{"compound": "3C-SiC", "space_group": "F-43m", "system": "Gd on C's site, charge +3, Gd relaxed off the site", "method": "PBEsol (partly with r2SCAN force constants) + T-matrix", "remark": "not checked against measurements; the defect's scattering is probably a little low; a weak resonance can come from the cell's size; from a small supercell, whose images affect the defect strongly", "phonon-scattering resonance frequency f_res [THz]": 2.5}